First-principles data

1. Y2Cu2In (Immm, No. 71): PET-OMat-S (machine-learned potential) bulk modulus B0 72 GPa
2. SnGe3Si8 (P3m1, No. 156): PET-MAD-S 1.6 (machine-learned potential) bulk modulus B0 77 GPa
3. ZrPd (P4/nmm, No. 129): DFT (PBEsol) bulk modulus B0 138 GPa
4. LuMnNO (P4/mmm, No. 123): DFT (PBEsol) (remark: not the ground state) bulk modulus B0 163 GPa